formula & space group & system & method & remark & result \\
\hline
Mn2 Rh3 Sb1(10$\bar{1}$0) surface & #164 & 3.8 Å thin film & HSE06 & - & density of states within about 0.2 eV of the Fermi energy 0.452 states/eV per atom; spin polarisation of the electronic states near the Fermi level -6.07 %; highest spin moment of any atom 4.369 μ_B \\
Au1 Hf1 Pt2 & - & film with its surfaces parallel to the (110) planes, approx. thickness 12 Å, Cu instead of the outermost Au & r2SCAN & - & density of states within about 0.2 eV of the Fermi energy 0.350 states/eV per atom \\
In1 Ru3 Sc2(100) surface & #65 & 4.4 Å thin film & r2SCAN+D3(BJ)-ATM & - & density of states within about 0.2 eV of the Fermi energy 1.315 states/eV per atom \\
Ca8Y & I4/mmm & (001) surface, 8.2 Å film & r2SCAN & - & density of states within about 0.2 eV of the Fermi energy 1.257 states/eV per atom \\
LaRuIrP2 & P4/nmm & - & PBEsol & - & density of states within about 0.2 eV of the Fermi energy 0.360 states/eV per atom; G$_{H}$ 92.39 GPa; E$_{VRH}$ 237.5 GPa; C$_{11}$ 315.3 GPa; C$_{12}$ 136.8 GPa; C$_{13}$ 118.3 GPa \\
AuIn8Bi2 & C2/m & (100) surface, 8.5 Å film & r2SCAN & - & density of states within about 0.2 eV of the Fermi energy 0.485 states/eV per atom \\
Nb2 Ni6 Ta5 & - & film with its surfaces parallel to the (10$\bar{1}$1) planes, about 8 Å thick, orientation given in the ordered crystal's axes, with molybdenum in place of the outermost niobium & LDA & - & density of states within about 0.2 eV of the Fermi energy 1.076 states/eV per atom \\
Fe2Pt4Ni3 & C2/m & (110) surface, 10.2 Å film & r2SCAN & - & density of states within about 0.2 eV of the Fermi energy 0.738 states/eV per atom; spin polarisation of the electronic states near the Fermi level -61.37 %; highest spin moment of any atom 3.444 μ_B \\
Al1 Ni4(001) surface & #74 & 11.9 Å thin film & PBEsol & - & density of states within about 0.2 eV of the Fermi energy 1.171 states/eV per atom; spin polarisation of the electronic states near the Fermi level -34.00 %; highest spin moment of any atom 0.293 μ_B \\
In4 Pt1 & #125 & - & LDA & doubtful & density of states within about 0.2 eV of the Fermi energy 0.377 states/eV per atom \\
Ta3 W4(101) surface & #139 & 9.5 Å thin film & HSE06 & - & density of states within about 0.2 eV of the Fermi energy 0.698 states/eV per atom \\
C2 Ga1 Mg1 V4(11$\bar{2}$0) surface & #187 & 7.3 Å thin film & HSE06 & - & density of states within about 0.2 eV of the Fermi energy 0.473 states/eV per atom \\